Simulation summary

A metal with a share of the trapped electrons at interstitial H (charge -1; with two electrons trapped on metals) in amorphous In-Ga-Zn-O (In:Ga:Zn = 2:1:3) was studied in LAK on r²SCAN geometries (remark: such values missed their lab check, which had only other elements; a learned potential made the glass; some sites may ionize in a larger cell; some sites aren't minima in HSE06; most sites include a lasting rearrangement of the glass; most sites are probably less stable than at charge +1), where its size of the quadrupole coupling C_Q of ¹¹⁵In (mean over 29 sites where that is In) equals 323 MHz, its size of the quadrupole coupling C_Q of ¹¹⁵In (lowest of 29 sites where that is In) equals 145 MHz, its size of the quadrupole coupling C_Q of ¹¹⁵In (highest of 29 sites where that is In) equals 550 MHz, its scatter (1σ) of the size of the quadrupole coupling C_Q of ¹¹⁵In (over 29 sites where that is In) equals 103 MHz, its size of the quadrupole coupling C_Q of ¹¹⁵In (mean over the 6 sites where it's bonded to 3 O) equals 298 MHz and its size of the quadrupole coupling C_Q of ¹¹⁵In (mean over the 15 sites where it's bonded to 4 O) equals 318 MHz. Within LAK on r²SCAN geometries, a metal with a share of the trapped electrons at interstitial H (charge -1; with two electrons trapped on metals) in amorphous In2O3 (remark: such values missed their lab check, which had only other elements; a learned potential made the glass; most sites may ionize in a larger cell; some sites aren't minima in HSE06; most sites include a lasting rearrangement of the glass; most sites are probably less stable than at charge +1) is found to have a size of the quadrupole coupling C_Q of ¹¹⁵In (mean over the 12 sites where it's bonded to 5 O) of 188 MHz. Within LAK on r²SCAN geometries, the metal atom (of those within 4 Å) whose 1s level changes most at interstitial H (charge +1) in amorphous In-Ga-Zn-O (In:Ga:Zn = 10:1:1) (remark: such values missed their lab check, which had only other elements; a learned potential made the glass; some sites aren't minima in HSE06; some sites include a lasting rearrangement of the glass) is found to have a size of the quadrupole coupling C_Q of ¹¹⁵In (mean over 22 sites where that is In) of 181 MHz, a size of the quadrupole coupling C_Q of ¹¹⁵In (lowest of 22 sites where that is In) of 57 MHz, a size of the quadrupole coupling C_Q of ¹¹⁵In (highest of 22 sites where that is In) of 285 MHz, a scatter (1σ) of the size of the quadrupole coupling C_Q of ¹¹⁵In (over 22 sites where that is In) of 66 MHz, a size of the quadrupole coupling C_Q of ¹¹⁵In (mean over the 8 sites where it's bonded to 5 O) of 201 MHz and a size of the quadrupole coupling C_Q of ¹¹⁵In (mean over the 13 sites where it's bonded to 6 O) of 166 MHz. Within LAK on r²SCAN geometries, a metal with a share of the trapped electrons at interstitial H (charge -1; with two electrons trapped on metals) in amorphous In-Ga-Zn-O (In:Ga:Zn = 3:2:1) (remark: such values missed their lab check, which had only other elements; a learned potential made the glass; most sites may ionize in a larger cell; some sites include a lasting rearrangement of the glass; most sites are probably less stable than at charge +1) is found to have a size of the quadrupole coupling C_Q of ¹¹⁵In (mean over the 11 sites where it's bonded to 5 O) of 211 MHz.